{"compound": "CrTa2Te6", "space_group": "P-1", "method": "r²SCAN+rVV10", "exfoliation energy [meV/Å²]": 21.2, "exfoliation energy [meV/atom]": 85, "exfoliation energy from a better stacking [meV/Å²]": 21.9, "layer states at Fermi level [per eV per atom]": 0.15, "layer band overlap [eV]": 0.16}
{"compound": "ZnScInS4", "space_group": "Imma, no. 74", "system": "(011) facet, half a layer of In termination above Zn", "method": "r²SCAN", "surface energy [J/m2]": 0.75}
{"compound": "Y3Ag3Ga8", "space_group": "Immm, no. 71", "system": "(100) facet, Y3Ag3Ga8 termination above Y3Ag3Ga8", "method": "r²SCAN", "tensile surface stress averaged over directions [N/m]": 2.6}
{"compound": "Zn2Ge3O8", "space_group": "P4_332, no. 212", "system": "(100) facet, half a layer of Zn termination above Ge3O8, 2 Zn, Ge3O8, 2 Zn, Ge3O8, 2 Zn and Ge3O8, from the bulk band edges", "method": "r²SCAN", "electron affinity [eV]": 4.19}
{"compound": "K2NaTlO3", "space_group": "P2_1/c, no. 14", "system": "(001) facet, O termination above 2 K, from the bulk band edges", "method": "r²SCAN", "ionization energy [eV]": 4.79}
{"compound": "monoclinic zirconia", "space_group": "P2_1/c, no. 14", "system": "Si replacing Zr paired with Ti replacing Zr", "method": "r²SCAN", "remark": "some electrons of Si_Zr–Ti_Zr(-3) may be the host's own; some electrons of Si_Zr(-2) may be the host's own", "binding energy (positive if they attract) (Si_Zr(-2) + Ti_Zr(-1) → Si_Zr–Ti_Zr(-3)) [eV]": 0.11}
{"compound": "NbOF3", "space_group": "Cmcm", "system": "interstitial Nb", "method": "r²SCAN+rVV10 with HSE06 band edges", "remark": "further charges may be stable", "unpaired electrons (charge +5)": 0.00, "unpaired electrons (charge +4)": 1}
{"compound": "Ca5Ge3O11", "space_group": "P-1, no. 2", "system": "Ge antisite on the Ca site, Wyckoff position 2i (0.29, 0.7, 0.0)", "method": "r²SCAN with HSE06 band edges", "remark": "further charges may be stable", "zero phonon line (electron capture at charge +1) [eV]": 2.61, "relaxation energy (electron capture at charge +1) [eV]": 1.55, "mean phonon energy (electron capture at charge +1) [meV]": 47, "lower bound on the Huang Rhys factor (electron capture at charge +1)": 33.3, "classical barrier to nonradiative capture (electron capture at charge +1) [eV]": 0.18, "emission peak if radiative (electron capture at charge +1) [eV]": 1.07}
{"compound": "CuSbF6 (copper(I) hexafluoroantimonate)", "space_group": "Fm-3m, no. 225", "system": "(111) facet, half a layer of Cu termination above 3 F", "method": "r²SCAN", "surface energy [J/m2]": 0.31}
{"compound": "BaZnAsF", "space_group": "P4/nmm", "method": "r²SCAN with HSE06 band edges", "n type limit below conduction band [eV]": -0.35}
{"compound": "YCuSe2", "space_group": "C2/m, no. 12", "system": "interstitial Cu", "method": "r²SCAN with HSE06 band edges", "transition level above valence band (+1/0) [eV]": 1.91, "transition level below conduction band (+1/0) [eV]": 0.06}
{"compound": "ordered Cd0.8Zn0.2Te", "space_group": "R3m, no. 160", "system": "interstitial Cd", "method": "r²SCAN+rVV10 with HSE06 band edges", "transition level above valence band (+2/+1) [eV]": 1.10, "transition level below conduction band (+2/+1) [eV]": 0.47, "transition level above valence band (+1/0) [eV]": 1.17, "transition level below conduction band (+1/0) [eV]": 0.40}
{"compound": "hexagonal lanthanum oxide", "system": "Ge replacing La paired with an O monovacancy", "method": "HSE", "binding energy (positive if they attract) (Ge_La(+1) + v_O(+2) → Ge_La–v_O(+3)) [eV]": 0.40, "binding energy (positive if they attract) (Ge_La(-1) + v_O(+2) → Ge_La–v_O(+1)) [eV]": 1.44, "binding energy (positive if they attract) (Ge_La(-1) + v_O(0) → Ge_La–v_O(-1)) [eV]": 1.11, "binding energy (positive if they attract) (Ge_La(-3) + v_O(0) → Ge_La–v_O(-3)) [eV]": 1.51}
{"compound": "YAgSe2", "space_group": "P2_12_12_1, no. 19", "system": "Zr replacing Y", "method": "r²SCAN with HSE06 band edges", "zero phonon line (hole capture at charge 0) [eV]": 1.37, "relaxation energy (hole capture at charge 0) [eV]": 0.24, "mean phonon energy (hole capture at charge 0) [meV]": 23, "lower bound on the Huang Rhys factor (hole capture at charge 0)": 10.7, "classical barrier to nonradiative capture (hole capture at charge 0) [eV]": 1.32, "emission peak if radiative (hole capture at charge 0) [eV]": 1.13}
{"compound": "SrCo(AsO4)(OH)", "space_group": "P2_12_12_1, no. 19", "system": "(110) facet, O termination above O, Sr and AsO2, from the bulk band edges", "method": "r²SCAN+U", "electron affinity [eV]": 3.19}
{"compound": "Y3GaS6", "space_group": "Cmc2_1, no. 36", "system": "(010) facet, 2 S termination above S, from the bulk band edges", "method": "HSE", "electron affinity [eV]": 4.46}
{"compound": "Mg3V2O8", "space_group": "Cmce", "system": "Mg migration by the vacancy mechanism, charge: 2, path: the easiest that leads in all three directions", "method": "r²SCAN on a learned potential's paths", "migration barrier in all three directions [eV]": 1.55}
{"compound": "ordered Ga0.25Al0.75Sb", "space_group": "P-43m, no. 215", "system": "neutral Sb monovacancy, Sb-rich growth conditions", "method": "r²SCAN+rVV10", "formation energy [eV]": 3.89}
{"compound": "Co3Ge2", "space_group": "R-3m", "system": "(0001) surface, ending in 3 Co over Ge and, on the other side, ending in 2 Ge over 3 Co", "method": "r²SCAN", "mean surface energy [J/m²]": 1.37, "mean tensile surface stress averaged over directions [N/m]": 1.8}
{"compound": "Ba2Yb(BO3)2Cl", "space_group": "P2_1/m, no. 11", "system": "(10-1) facet, Ba (out of BaO) termination above O, O (out of BaO) and B", "method": "r²SCAN", "moment within spheres of topmost atoms (Yb) [μB]": 0.90}
{"compound": "GaTaO4 (gallium tantalate)", "space_group": "Cmmm, no. 65", "system": "(010) facet, O termination above GaTaO2", "method": "r²SCAN", "outer atoms move out from slab middle (O) [Å]": 0.01}
{"compound": "ReI3 (rhenium triiodide)", "space_group": "P2_1/m, no. 11", "system": "Te replacing I, Wyck. 4f, x/a = 0.15, y/b = 0.59, z/c = 0.98", "method": "r²SCAN+rVV10 with HSE06 band edges", "unpaired electrons (charge +1)": 0.00, "unpaired electrons (charge 0)": 1, "unpaired electrons (charge -1)": 0.00}
{"compound": "FeNb3S6", "space_group": "P6_322, no. 182", "system": "(10-10) facet, FeNb2S4 termination above Nb2S4", "method": "r²SCAN", "moment within spheres of topmost atoms (Fe) [μB]": 3.09}
{"compound": "BaCr2(P2O7)2", "space_group": "P-1, no. 2", "system": "(010) facet, half a layer of Ba termination above O", "method": "r²SCAN+U", "surface energy [J/m2]": 0.90}